DFT (LDA) run on Ruddlesden-Popper-type Sr₅Sn₄O₁₃, stress-free, space group Cmc2_1, ideal Ruddlesden-Popper cell axes a ≤ b, single domain at 0 K and fixed strain (remark: not checked against measurements) finished: ε_a(0) = 16.2, static dielectric tensor component ε_bb = 16.2, c-axis static dielectric constant = 14.2